GaAlSb2 (I-42d), interstitial Sb by r2SCAN+rVV10 with HSE06 band edges → zero-phonon line (ZPL) for electron capture at q = 0 0.83 eV, dFC (electron capture, initial charge state 0) 0.12 eV, average phonon energy ⟨ħω⟩ for electron trapping at a defect of charge 0 24 meV, lower bound on the Huang–Rhys factor S for electron capture in charge state 0 5.2, classical barrier for electron capture by multiphonon emission at a center of charge 0 1.00 eV, luminescence peak if a centre of charge 0 captures an electron radiatively 0.71 eV
CdGaSbSe (R3m), (01-18) facet, terminated by Se over CdGaSb, from the bulk band edges by r2SCAN+rVV10 → ionization potential (IP) 5.12 eV
MgZn3O4 (Cm), (10-1) surface, ending in MgZnO2 over Zn2O2 and, on the other side, ending in Zn2O2 over MgZnO2 by r2SCAN → avg. surface energy γs 1.21 J/m2, energy of filled surface states above the top of the valence band 0.36 eV, mean direction-averaged surface stress (tensile positive) -1.3 N/m
wurtzite zinc oxide (P6_3mc), In–Si defect pair (In_Zn–Si_Zn) by HSE06 → M_tot (q = +3) 0 μ_B
HoMoB4 (Pbam), Ho vacancy by r2SCAN with HSE06 band edges (remark: further charges may be stable) → number of unpaired spins in the -2 charge state (4f electrons not counted) 1, number of unpaired spins in the -3 charge state (4f electrons not counted) 0.00
alpha-quartz SiO2 (P3221), C on Si's site next to interstitial Na by HSE06 (remark: C_Si–Na_i can rearrange into a lower defect) → M_tot (q = +2) 1 μ_B, M_tot (q = +1) 0 μ_B, M_tot (q = 0) 1 μ_B
platinum(II) sulfide (P4_2/m), Li interstitial defect, Δμ at the growth limit of lowest defect ΔHf by r2SCAN with HSE06 band edges → charge-state +1 formation energy (EF at the VB maximum) 0.17 eV, charge-state 0 formation energy (EF at the VB maximum) 1.39 eV
Zn4SeS3 (R3m), Se vacancy defect by HSE06 (remark: further charges may be stable) → (+2/0) level relative to the valence band maximum 1.03 eV, (+2/0) level's depth below the conduction band minimum 1.69 eV, (0/−2) level relative to the valence band maximum 2.55 eV, (0/−2) level's depth below the conduction band minimum 0.17 eV
strontium copper oxide (SrCu3O4) (P4/mmm), (110) facet, terminated by Cu2O2 over SrCuO2 by r2SCAN → vacuum work function 5.00 eV
Ti4SiC2 (Cmcm) by r2SCAN → formation enthalpy -0.88 eV per atom
tantalum palladium selenide (Ta2Pd3Se8) (Pbam), antisite Ta on the Pd sublattice, 4g (0.14, 0.28, 0) by HSE06 (remark: further charges may be stable) → (+2/+1) level relative to the valence band maximum 0.01 eV, (+2/+1) level's depth below the conduction band minimum 1.22 eV, (+1/0) level relative to the valence band maximum 1.19 eV, donor ionization energy (+1/0) 0.05 eV
Cs4Mg3H10 (Cmce), Sc on Mg's site, site 8f at 0 0.12 0.84 by r2SCAN with HSE06 band edges (remark: further charges may be stable) → number of unpaired spins in charge state +1 0.00, number of unpaired spins in charge state 0 1, number of unpaired spins in charge state -1 2
Ca2NiSn2 (C2/m), (001) surface, ending in Ca over Sn by r2SCAN → vacuum work function 3.29 eV
calcium magnesium arsenide (Ca2MgAs2) (Cmc2_1), Se-for-As substitution, Wyckoff position 4a (0, 0.18, 0.75) by r2SCAN+rVV10 with HSE06 band edges → (+1/0) level relative to the valence band maximum 1.87 eV, donor ionization energy (+1/0) 0.02 eV
Sr3V2H2O5 (Immm), (101) facet, terminated by a half layer of Sr over H, Sr and O, from the bulk band edges by HSE06 → ionization potential (IP) 2.94 eV
calcium aluminum hafnium oxide (Ca2Al2Hf2O9) (Pbcn), antisite Hf on the Ca sublattice by HSE06 → (−1/−2) level relative to the valence band maximum 6.65 eV, (−1/−2) level's depth below the conduction band minimum 0.20 eV